DFT results

When In₂AlN₂Sb in Pm, monoclinic is calculated with PBE, the density of states within about 0.4 eV of the Fermi level is 0.264 states/eV per atom.

We ran PBEsol on PbGeAs₂ in R3m, rhombohedral (on the lattice of PbSiAs2) and found that its density of states within about 0.2 eV of the Fermi level is 0.421 states/eV per atom and its mean Fermi velocity is 6.804 10⁵ m/s.

When Ba₃ZrSn₂O₉ in P4/mmm, tetragonal (+1% uniaxial strain along [001]) is calculated with PET-OMat-S+D3(BJ) (machine-learned potential), the energy relative to the unstrained cell is 1.043 meV/atom and the uniaxial stress, positive in tension is 2.279 GPa.

When beta-InSe is calculated with LDA, the bulk modulus is 29 GPa. When InSe (γ, R3m) is measured, the bulk modulus is 24 GPa (single crystal, single-crystal XRD).